Calculated properties

SiH₂I adsorbate on RuSi(110) in the CsCl structure, terminated by both Ru and Si, carrying 12.3 preadsorbed F per nm², 0.97 nm² surface supercell | rev-vdW-DF2 (remark: the surface itself rearranges; the layer rearranges into a lower form than its reference; an adsorbed state may be short-lived; the layer has a lower arrangement that the search missed; may include a further rebuilding of the surface) | Si–I bond length in the adsorbate: 2.71 Å